DFT results

crystal; space group; case; functional; remark; mean electron mass [electron masses]; lab value
6H-zinc sulfide; -; -; SCAN; -; 0.19; ZnS (hexagonal (C6v)): electron mass = 0.28 m_e (single crystal)
trigonal ZnLiNaTe2; P3m1; +3% biaxial strain in the (0001) plane; r²SCAN; -; 0.14; -
Li2Ba2AsBi; P-6m2; -; mBJ; -; 0.44; -
rhombohedral Ga2Al5P6As; R3m; at 3 GPa; r²SCAN; -; 0.33; -
trigonal AgScSe2; P-3m1; +0.75% biaxial strain in the (10-10) plane; r²SCAN; doubtful; 0.57; -
CuGaSnSe4; I-4; -; GGA-PBEsol; -; 0.06; -
ScPS4; P-1; -2.25% biaxial strain in the (001) plane; DFT-LDA; -; 0.97; -
tetragonal ordered Al2Sn0.5Ge0.5Te; I-4; +2.4% uniaxial strain along [110], other dimensions held; HSE; -; 0.18; -